1. BeGeAs2 (I-42d): Boltzmann equation in the hybrid HSE06 share of the lattice thermal conductivity that is tunnelling between modes at 300 K by the Boltzmann equation in HSE06 0.29 %, ratio of the best direction's lattice thermal conductivity to the worst's at 300 K by the Boltzmann equation in HSE06 1.02, lattice thermal conductivity in its worst direction at 300 K by the Boltzmann equation in HSE06 49.99 W/(m K), mean width of the phonons, as a share of their frequency, at 300 K by the Boltzmann equation in HSE06 0.23 %, mean lattice thermal conductivity in HSE06 at 300 K 50.65 W/(m K)
2. NiK₂P₂ (Cmcm): Boltzmann equation in the hybrid HSE06 share of the lattice thermal conductivity that is tunnelling between modes at 300 K by the Boltzmann equation in HSE06 10.40 %, ratio of the best direction's lattice thermal conductivity to the worst's at 300 K by the Boltzmann equation in HSE06 1.84, lattice thermal conductivity in its worst direction at 300 K by the Boltzmann equation in HSE06 1.02 W/(m K), mean width of the phonons, as a share of their frequency, at 300 K by the Boltzmann equation in HSE06 2.91 %, mean lattice thermal conductivity in HSE06 at 300 K 1.39 W/(m K)